At the r²SCAN level, Pt3Ca2Si (P6_3/mmc) shows an EFG Vzz (Ca) of 0.15 ×10²¹ V/m², a (Vxx − Vyy)/Vzz at the Ca site of 0.00, an absolute value of the nuclear quadrupole coupling constant of calcium of 0.147 MHz and a position of the highest-frequency peak in the calcium NQR spectrum of 0.032 MHz.

At the r2SCAN+rVV10 level, Cs3RbTe2O6 (P-3m1) shows an EFG Vzz (Rb) of -2.84 ×10²¹ V/m², a (Vxx − Vyy)/Vzz at the Rb site of 0.00, an absolute value of the nuclear quadrupole coupling constant of rubidium of 9.15 MHz, a position of the highest-frequency peak in the rubidium NQR spectrum of 4.58 MHz, an EFG Vzz (Te) of -37.1 ×10²¹ V/m² and a (Vxx − Vyy)/Vzz at the Te site of 0.00.